First-principles data

Cs2Ba2SbP (Cmm2); r²SCAN+rVV10; calculated least direct gap 1.37 eV
Sr4Ga8Ge15 (0001) (R3); r²SCAN+rVV10 (remark: may be polar); surface energy 0.98 J/m2